Computed values

## interstitial Ga near the interface of amorphous Al2O3 on amorphous InGa3Zn2O8, 1.3 Å into the amorphous InGa3Zn2O8 from interface 1, bonded to 4 O at charge +3, bonded to 1 Ga + 3 O at charge +1
hybrid DFT (HSE06) results
remark: one site in one model; one charge is only metastable; includes a wider rearrangement of the stack; the defect moves or rebonds away from this site; not converged with the cell's size; an unsure charge correction; this method missed its lab check
thermodynamic transition level ε(+3/+2) relative to the valence band maximum of amorphous InGa3Zn2O8: 4.56 eV
EC − Et (+3/+2, a-InGa3Zn2O8): -1.70 eV
thermodynamic transition level ε(+3/+2) relative to the valence band maximum of amorphous Al2O3: 4.29 eV
EC − Et (+3/+2, a-Al2O3): 1.15 eV
thermodynamic transition level ε(+3/+1) relative to the valence band maximum of amorphous InGa3Zn2O8: 3.45 eV
EC − Et (+3/+1, a-InGa3Zn2O8): -0.59 eV